Simulation summary

| compound | symmetry | case | method | remark | result |
|---|---|---|---|---|---|
| AlN | F-43m | As on Al's site at the intrinsic stacking fault on (111), charge 0 | HSE06 on r2SCAN geometries (VASP) | not checked against measurements; a lower structure may be missing | segregation energy at the site closest to the fault plane (negative = bound) 0.111 eV; ΔE_seg (most favorable site near the fault, negative = segregation favored) -0.196 eV |
| Os | P6_3/mmc | F_i at the I2 fault lying in the (0001) plane | RPBE on r2SCAN geometries | not checked against measurements | segregation energy for the most stable site in the planar fault, with negative values meaning binding -2.182 eV |